Formula & Space group & Method & Remark & ΔH_f [eV/atom] \\
\hline
Cu1 Sn3 & No. 194 & GGA-PBEsol & - & 0.1 \\
C2 Ge2 Si3 Ta1 & No. 156 & r2SCAN meta-GGA & - & 0.2 \\
WNbP2Cl2 & P-6m2 & rev-vdW-DF2 & - & -0.1 \\
Ge1 Hg2 & No. 225 & r2SCAN meta-GGA & - & 0.3 \\
LuGaAl2S6 & R3 & PET-MAD-S 1.6 (machine-learned potential) & - & -1.3 \\
W3MoS8 & P-6m2 & SevenNet-0 (machine-learned potential) & doubtful: it includes the strain energy of another functional's geometry & -0.9 \\
NbHfTe4 & P-6m2 & rev-vdW-DF2 & - & -0.5 \\
Al1 In1 P1 Sb1 & No. 25 & PET-MAD-S 1.6 (machine-learned potential) & - & -0.3 \\